Simulation summary

- RbMgH2F [#123]: PBEsol+D3(BJ)-ATM static dielectric constant 7.9